optB86b-vdW gives CdSb4Te7 (P-3m1, trigonal) a density of 6.54 g/cm³ and an energy above competing phases of 7 meV/atom.
learned potential, on a structure that it relaxed and DFT didn't gives the (02-21) surface of Rh4GaGe3 (R3) an adsorption energy of O by a learned potential, on a structure that it relaxed and DFT didn't of 0.31 eV, an adsorption energy of OH by a learned potential, on a structure that it relaxed and DFT didn't of -0.28 eV and an adsorption energy of O less that of OH by a learned potential, on a structure that it relaxed and DFT didn't of 0.59 eV.
r2SCAN+rVV10 gives CdLu3Rh2 (P4/mmm, tetragonal) a net moment of 0.00 μB per atom.
HSE06 predicts that B2C2Mg (Pmmn, orthorhombic) has a calculated band gap of 1.19 eV.
r2SCAN+rVV10 gives defect chalcopyrite HgGa2Se4 (I-4) a net moment of 0.00 μB per atom.
the study of a defect (r2SCAN+rVV10, against HSE06's band edges) predicts that Al_{i} in ordered CuInTe1.5S0.5 (C2, monoclinic) has a defect's formation energy in mid-gap, under the growth that favours it of 3.30 eV and an interstitial's formation energy in mid-gap, from its element of 1.54 eV.
r2SCAN gives ordered Ba0.8Ca0.2TiO3 (P4/mmm, tetragonal) an energy of a vacancy of O in a face of 4.26 eV.
r2SCAN predicts that AgSbSnY (P4/nmm, tetragonal) has a bulk modulus of 66 GPa.
r2SCAN+rVV10 predicts that MgMnTe2 (Pna21, orthorhombic) has a density of 4.31 g/cm³, an energy above competing phases of 20 meV/atom and a cohesive energy of 3.35 eV/atom.
r2SCAN predicts that ordered SrCd0.5Zn0.5S2 (I-42m, tetragonal) has a density of 3.47 g/cm³, an energy above competing phases of 262 meV/atom and a cohesive energy of 3.65 eV/atom.
r2SCAN predicts that FGe24Si8Ti16 (P1, triclinic) (NSP calculation) has a calculated band gap of 0.00 eV.
HSE06 gives CoNd2NiO6 (P21/c, monoclinic) (remark: 4f levels left out) a calculated least direct gap of 1.96 eV.
r2SCAN gives AlHf2NZr (130) (Cmcm, orthorhombic) a work function of 3.85 eV.
HSE06 predicts that O32Pt8S7Se (C2, monoclinic) has a volume of 15.2 Å³ per atom.
r2SCAN predicts that PdPt6Sb (Fm-3m, cubic) (remark: with spin-orbit coupling) has an energy above competing phases of 45 meV/atom.
r2SCAN gives AgZn2GaO4 (I-42m) a shear modulus of 28 GPa and a Young's modulus of 78 GPa.
r2SCAN gives ordered Mg0.25Hg0.75S (P-43m, cubic) an energy of formation of -0.56 eV per atom.
r2SCAN+rVV10 predicts that Au2TlBi2 (C2/m) has a shear modulus of 17 GPa and a Young's modulus of 47 GPa.
r2SCAN gives SrAu2Ga2 (P4/nmm) an energy of formation of -0.64 eV per atom.
r2SCAN predicts that TiV4W (31-2) (C2/m, monoclinic) has a surface energy of 2.58 J/m².
r2SCAN+rVV10 gives Pb4Se5Sn (R-3m, rhombohedral) a shear modulus of 31 GPa and a Young's modulus of 78 GPa.
r2SCAN+rVV10 gives GaN4Ti3 (Pm-3m, cubic) a density of 5.87 g/cm³, an energy above competing phases of 233 meV/atom, a cohesive energy of 6.08 eV/atom and a states at Fermi level of 0.40 per eV per atom.
r2SCAN+rVV10 gives full-Heusler Fe2SiTi a density of 6.98 g/cm³, an energy above competing phases of -49 meV/atom and a cohesive energy of 5.44 eV/atom.
r2SCAN predicts that Si24Ta11W (C2, monoclinic) has a shear modulus of 157 GPa and a Young's modulus of 374 GPa.
r2SCAN gives IrMnO4 (Cmmm, orthorhombic) a largest atomic moment of 2.71 μB, a magnetisation of 0.40 T, a size of the spin polarisation at Fermi level of 65 % and a lead of parallel spins over the best other order of 17 meV per magnetic atom.
r2SCAN+rVV10 gives O5Te2 (P21, monoclinic) a depth of the self-trapped hole's level of 1.67 eV and a hole self-trapping energy of 0.411 eV.
PBEsol gives Al2GeMgN4 (102) (I-42m, tetragonal) a surface energy of 2.17 J/m².
HSE06 predicts that HfN2Zn (P3m1, trigonal) has a net moment of 0.00 μB per atom.
the study of a defect (r2SCAN, against HSE06's band edges, with one trapped carrier's self-interaction removed) predicts that interstitial Li in AlTaO4 (C2/m) has a defect's formation energy in mid-gap, under the growth that favours it of -0.67 eV and an interstitial's formation energy in mid-gap, from its element of -2.37 eV.
r2SCAN predicts that Ba4HfO6 (R-3c, rhombohedral) (remark: without LO-TO splitting) has a top optical phonon of 583 cm⁻¹.
r2SCAN gives Fe8Hf3Sn (R3m, rhombohedral) a largest atomic moment of 2.52 μB, a magnetisation of 1.07 T, a size of the spin polarisation at Fermi level of 8 % and a lead of parallel spins over the best other order of 35 meV per magnetic atom.
r2SCAN+rVV10 gives AuCu3-type YIn3 (Pm-3m) an elongation of the equilibrium shape of 1, a flatness of the equilibrium shape of 1, a mean surface energy of the equilibrium shape of 0.915 J/m², a formation energy of a 5 nm particle of -0.368 eV per atom and a sphericity of the equilibrium shape of 0.93.